amorphous Ga-Zn oxide (Ga:Zn = 2:1), O atom (neighbours Ga at 1.87 Å (which has 3 O), Zn at 1.87 Å (4 O), Zn at 1.96 Å (4 O); 3.17 Å from the defect) at an O vacancy holding one H (charge 0; as H on metal; the missing O was bonded to 3 Ga; nearest metals Ga at 1.7 Å, Ga at 2.0 Å, Ga at 2.0 Å, Zn at 3.5 Å and Ga at 3.5 Å)
functional: r2SCAN meta-GGA
remark: a learned potential made the glass; this form is never the stable one in HSE06
l = 0 component of the spin population in the atom's PAW augmentation sphere: 0.008 electrons
p spin population ρ_p inside the atom's PAW sphere: 0.068 electrons

amorphous In-Ga oxide (In:Ga = 1:2), In atom (neighbours O at 2.11, 2.14, 2.20, 2.24 and 2.32 Å; H at 1.87 Å; nearest metal Ga at 3.02 Å; 1.87 Å from the defect) at an O vacancy with one H 2.5 Å away (charge 0; as H on metal; the missing O was bonded to 1 In and 3 Ga; the metals nearest to the vacant site are Ga at 1.8 Å, Ga at 2.0 Å, Ga at 2.3 Å, In at 2.6 Å and Ga at 3.2 Å)
functional: HSE06 on r²SCAN geometries
remark: a learned potential made the glass; this form is never the stable one in HSE06
l = 0 component of the spin population in the atom's PAW augmentation sphere: -0.002 electrons
p spin population ρ_p inside the atom's PAW sphere: 0.000 electrons
n_d↑ − n_d↓ in the atom's PAW sphere: 0.002 electrons

low-density a-InGaZnO4 (ρ = 5.53 g/cm³), O atom (neighbours Ga at 1.85 Å (which has 5 O), In at 2.10 Å (4 O), In at 2.11 Å (5 O); 2.75 Å from the defect) at an O vacancy holding one H (charge 0; as H on metal; the missing O was bonded to 2 In and 1 Ga; nearest metals In at 1.7 Å, In at 2.1 Å, Ga at 2.9 Å, Zn at 3.0 Å and Ga at 3.1 Å)
functional: r2SCAN meta-GGA
remark: a learned potential made the glass; it may ionize in a larger cell; this form is never the stable one in HSE06
l = 0 component of the spin population in the atom's PAW augmentation sphere: 0.006 electrons
p spin population ρ_p inside the atom's PAW sphere: 0.054 electrons

amorphous In-Ga-Zn-O (In:Ga:Zn = 5:1:6), Ga atom (neighbours O at 1.79, 1.84 and 1.89 Å; nearest metal Zn at 2.78 Å; 1.64 Å from the defect) with the most spin in its sphere at an O vacancy holding one H (charge 0; as H on metal; the missing O was bonded to 1 In, 1 Ga and 2 Zn; nearest metals Ga at 1.6 Å, In at 2.0 Å, Zn at 2.6 Å, Zn at 2.7 Å and Zn at 2.7 Å)
functional: r2SCAN meta-GGA
remark: a learned potential made the glass; it may ionize in a larger cell; this form is never the stable one in HSE06
l = 0 component of the spin population in the atom's PAW augmentation sphere: 0.059 electrons
p spin population ρ_p inside the atom's PAW sphere: 0.080 electrons
n_d↑ − n_d↓ in the atom's PAW sphere: 0.009 electrons